DFT results

We ran HSE06 on H on O's site in rutile SnO2 (space group P42/mnm) (charge +1) and found that its on-site IFC of H (softest axis) is 2.2 eV/Å², its intermediate principal value of the onsite force-constant tensor Φ_ii of the hydrogen atom is 2.5 eV/Å² and its on-site IFC of H (stiffest axis) is 4.3 eV/Å².
When a substitutional hydrogen impurity at the carbon site in 3C-silicon carbide (uncharged, unpaired electrons: 1, H shifted off its ideal site) is calculated with HSE06 (remark: from a small supercell, whose images affect the defect strongly), the on-site IFC of H (softest axis) is 3.0 eV/Å², the intermediate principal value of the onsite force-constant tensor Φ_ii of the hydrogen atom is 4.1 eV/Å² and the on-site IFC of H (stiffest axis) is 5.3 eV/Å².
We ran HSE06 on H on N's site in wurtzite InN (space group P63mc) (charge +2) (remark: rough, as an atom is too loosely held to be harmonic) and found that its on-site IFC of H (softest axis) is 1.3 eV/Å², its intermediate principal value of the onsite force-constant tensor Φ_ii of the hydrogen atom is 1.3 eV/Å² and its on-site IFC of H (stiffest axis) is 1.5 eV/Å².
We ran HSE06 on interstitial H in zinc-blende GaAs (space group F-43m) (charge -1) (remark: from a small supercell, whose images affect the defect strongly) and found that its on-site IFC of H (softest axis) is 2.1 eV/Å², its intermediate principal value of the onsite force-constant tensor Φ_ii of the hydrogen atom is 2.1 eV/Å² and its on-site IFC of H (stiffest axis) is 8.2 eV/Å².
When a substitutional hydrogen impurity at the oxygen site in baddeleyite-type hafnia (3-fold O site, q = -1, relaxed with H off-center) is calculated with HSE06 (remark: rough, as an atom is too loosely held to be harmonic), the on-site IFC of H (softest axis) is 1.8 eV/Å², the intermediate principal value of the onsite force-constant tensor Φ_ii of the hydrogen atom is 4.4 eV/Å² and the on-site IFC of H (stiffest axis) is 7.4 eV/Å².
When hydrogen at an interstitial site in zinc-blende indium phosphide (charge state -1) is calculated with HSE06 (remark: rough, as an atom is too loosely held to be harmonic; rough, as it relaxed to another structure than r2SCAN's; that move may be an artifact of one k-point), the on-site IFC of H (softest axis) is 1.6 eV/Å², the intermediate principal value of the onsite force-constant tensor Φ_ii of the hydrogen atom is 1.9 eV/Å² and the on-site IFC of H (stiffest axis) is 3.8 eV/Å².
We ran r2SCAN on hydrogen at an interstitial site in cubic boron phosphide (charge state +1) (remark: rough, as an atom is too loosely held to be harmonic; its structure depends on the supercell's size) and found that its on-site IFC of H (softest axis) is 0.3 eV/Å², its intermediate principal value of the onsite force-constant tensor Φ_ii of the hydrogen atom is 3.4 eV/Å² and its on-site IFC of H (stiffest axis) is 20.6 eV/Å².
When a substitutional hydrogen impurity at the nitrogen site in beta-silicon nitride (N 2c site on the threefold axis, +2 charge state) is calculated with PBEsol (remark: its small supercell probably lowers the symmetry; rough, as a distortion around the defect is nearly unstable), the on-site IFC of H (softest axis) is 2.5 eV/Å², the intermediate principal value of the onsite force-constant tensor Φ_ii of the hydrogen atom is 4.0 eV/Å² and the on-site IFC of H (stiffest axis) is 4.8 eV/Å².
When hydrogen at an interstitial site in wurtzite aluminum nitride (charge state +1) is calculated with PBEsol (remark: rough, as an atom is too loosely held to be harmonic), the on-site IFC of H (softest axis) is 0.7 eV/Å², the intermediate principal value of the onsite force-constant tensor Φ_ii of the hydrogen atom is 0.7 eV/Å² and the on-site IFC of H (stiffest axis) is 42.4 eV/Å².
When hydrogen at an interstitial site in α-gallium nitride (charge state -1) is calculated with PBEsol, the on-site IFC of H (softest axis) is 5.1 eV/Å², the intermediate principal value of the onsite force-constant tensor Φ_ii of the hydrogen atom is 6.9 eV/Å² and the on-site IFC of H (stiffest axis) is 6.9 eV/Å².
When a hydrogen substitutional in diamond (carbon) (net charge -1 e, 2 unpaired e⁻, H relaxed away from the ideal site) is calculated with HSE06 (remark: its small supercell probably lowers the symmetry; from a small supercell, whose images affect the defect strongly), the on-site IFC of H (softest axis) is 6.3 eV/Å², the intermediate principal value of the onsite force-constant tensor Φ_ii of the hydrogen atom is 6.4 eV/Å² and the on-site IFC of H (stiffest axis) is 34.1 eV/Å².
We ran HSE06 on a substitutional hydrogen impurity at the oxygen site in monoclinic gallium(III) oxide (three-coordinate oxygen site adjoining two Ga-centered tetrahedra, defect charge +1) and found that its on-site IFC of H (softest axis) is 2.1 eV/Å², its intermediate principal value of the onsite force-constant tensor Φ_ii of the hydrogen atom is 4.3 eV/Å² and its on-site IFC of H (stiffest axis) is 8.2 eV/Å².